Computed values

GGA-PBEsol predicts that the (111) surface of Au (space group Fm-3m) (9.5 Å film) has a surface energy of 1.01 J/m². In the lab, Au (fcc, Fm-3m) shows a mean surface energy of 1.4 J/m².
GGA-PBE predicts that the Ge_Ga defect (next to 1 As, 3 In and 3 Li) in Ga₂InLi₂As (space group P3m1, #156) (on 1 of 12 sublattice sites) has a density of states within about 0.4 eV of the Fermi level of 0.271 states/eV per atom.
SCAN gives Ni₃Co₂Fe₅ (space group P2/m, #10) a density of states within about 0.4 eV of the Fermi level of 0.738 states/eV per atom, a spin polarisation near the Fermi level of -62.93 % and a largest spin moment on one atom of 2.819 μB.
r²SCAN predicts that the (11-20) surface of InAlSb2 (space group P3m1) (8.9 Å film) has a surface energy of 0.45 J/m².